DFT results

HSE run on ordered Mg₀.₈Hg₀.₂S₀.₂Se₀.₈ (space group No. 160) finished: volume = 26.2 Å3/atom
GGA-PBEsol run on InCdCaNaBr₆ (space group No. 146) finished: volume = 31.1 Å3/atom
r²SCAN+D3(BJ) run on ordered Zr₀.₂₅Ti₀.₇₅Te₂ (space group No. 166) finished: volume = 29.0 Å3/atom
GGA-PBEsol run on InSc₂YN₄ (space group No. 65), (001) in-plane biaxial strain of +0.5% finished: volume = 12.4 Å3/atom